Simulation summary

We ran r2SCAN-L on a neutral niobium monovacancy in orthorhombic Ta2NbVN4 in #25 (32 atoms per supercell) and found that its density of states within about 0.4 eV of the Fermi energy is 0.264 states/eV per atom, its spin polarization P close to the Fermi level is 18.05 %, its total spin moment per cell is 1.456 μB and its maximum local spin moment is 0.387 μB.
When Ge substituting for Si in LaMo2Si2C in P4/mmm (1 in 8) is calculated with OFR2, the density of states within about 0.4 eV of the Fermi energy is 0.516 states/eV per atom.
We ran TM on a cadmium atom occupying a gold lattice site in tetragonal CaPd2Au4 in #139 (1 in every 16 substituted) and found that its density of states within about 0.4 eV of the Fermi energy is 0.354 states/eV per atom.
We ran hybrid DFT (HSE06) on an aluminum atom occupying a zinc lattice site in cubic RhZnSn in #216 (1 in every 8 substituted) and found that its density of states within about 0.4 eV of the Fermi energy is 0.380 states/eV per atom.
We ran rev-vdW-DF2 on a sodium atom occupying a titanium lattice site in monoclinic ZrTiSe4 in #10 (12.5% Na doping) and found that its density of states within about 0.4 eV of the Fermi energy is 0.280 states/eV per atom.
We ran MS1 on a magnesium atom occupying a titanium lattice site in hexagonal Ti2Pd2InGa in #187 (1 in every 12 substituted) and found that its density of states within about 0.4 eV of the Fermi energy is 0.612 states/eV per atom.
We ran DFT (LDA) on Ni substituting for Zn (8-fold site) in Ca5Zn3 in Fmmm (1 in 12) and found that its density of states within about 0.4 eV of the Fermi energy is 0.880 states/eV per atom.
When a neutral Pt interstitial in RaPtBiO6 in P312 (27-atom cell) is calculated with N12, the density of states within about 0.4 eV of the Fermi energy is 0.624 states/eV per atom.